First-principles data

Formula  Space group  Case  Method  Remark  Result
Ti2NiZn  P4/mmm  on the lattice of Ti2PtZn  PBE  -  electronic DOS in a window of about ±0.2 eV centered on the Fermi energy 1.331 states/eV per atom; mean Fermi speed 2.059 10⁵ m/s
FePtNi2  Pmmm, No. 47  -2.4% biaxial strain in the (001) plane  LDA  -  electronic DOS in a window of about ±0.2 eV centered on the Fermi energy 1.132 states/eV per atom; mean Fermi speed 2.628 10⁵ m/s; degree of spin polarisation around EF -29.99 %; maximum spin magnetic moment on a single atom 2.595 Bohr magnetons; strain-induced change in total energy 16.44 meV per atom; average in-plane stress (σxx + σyy)/2 (tensile > 0) -9.527 GPa
CoZrP2  P4/nmm  +2% uniaxial strain along [001]  LDA  -  electronic DOS in a window of about ±0.2 eV centered on the Fermi energy 0.615 states/eV per atom
Li2MnFeO4  I-4m2  -2% uniaxial strain along [110]  PBE  doubtful  electronic DOS in a window of about ±0.2 eV centered on the Fermi energy 0.490 states/eV per atom; degree of spin polarisation around EF -46.39 %; maximum spin magnetic moment on a single atom 3.695 Bohr magnetons; strain-induced change in total energy 2.913 meV per atom